| Crystal | Symmetry | Theory | Remark | Formation energy [eV per atom] |
|---|---|---|---|---|
| rhombohedral Bi3S4 | R-3m, rhombohedral | hybrid DFT (HSE06) | doubtful: it includes the strain energy of another functional's geometry | -0.20 |
| Ti6Co5Ni | Immm | DFT-PBEsol | - | -0.40 |
| ZrSn3SSe7 | Cm | SCAN+rVV10 | doubtful: it includes the strain energy of another functional's geometry | -0.64 |
| PdRu5Ge3 | Amm2 | DFT-PBEsol | - | -0.02 |
| trigonal LiAlPb2O6 | P-31m, trigonal | DFT (r2SCAN) | - | -1.57 |
| Cd3Pb3S2Se4 | P3m1 | DFT-PBEsol | - | -0.42 |
| monoclinic AgNaZn3O4 | Cm, monoclinic | DFT (r2SCAN) | - | -1.30 |
| monoclinic C12H16HgN2S8 | C2/m, monoclinic | r2SCAN+D3(BJ) | - | -0.02 |